Task: estimate the HSE06 hybrid DFT result for a S dopant on an O site (S_O) in tetragonal rutile tin dioxide (charge +1, spin 1/2, about C2v symmetry, nucleus: Sn with 5 O at 1.91 to 2.08 Å and 1 S at 2.36 Å, 2.36 Å from the atom with the most spin) (remark: this charge is never the stable one; the isotropic part lacks core polarization).
Answer: a_iso(¹¹⁹Sn) 110 MHz and anisotropic ¹¹⁹Sn hyperfine coupling constant b (A∥ = a + 2b) 3.96 MHz